## Mg₂SnSiN₄ [I-4, No. 82], neutral Sn-site vacancy (V_{Sn}), 32-atom cell
PW91 results
theoretical largest Eg near the Fermi energy: 1.027 eV
theoretical electronic gap between occupied and empty levels: 0.330 eV

## Sc₄In₃N₇ [C2/m, No. 12], neutral In antisite on the Sc site (In_{Sc}) (site 1 of 2), 28-atom cell
B3LYP results
theoretical largest Eg near the Fermi energy: 3.197 eV
theoretical electronic gap between occupied and empty levels: 3.197 eV